formula & space group & system & functional & energy of formation of the defect with the Fermi energy at the gap centre, in the growth limit that favours it [eV] \\
\hline
Al2SbAs & I-42d & Si on As's site & the study of a defect (r2SCAN+rVV10, against HSE06's band edges) & 0.52 \\